Computed values

cubic ordered BaHf₀.₅Zr₀.₅O₃ [Fm3̄m] by PBEsol => calculated widest gap in the density of states around E_F 3.338 eV, calculated HOMO-LUMO energy gap ΔE_HL 3.338 eV